DFT results

Mo2CoB4 (Immm) by r²SCAN -> average volume per atom 9.2 Å³ per atom
ScTaO4 (I-4m2) by r²SCAN -> average volume per atom 13.2 Å³ per atom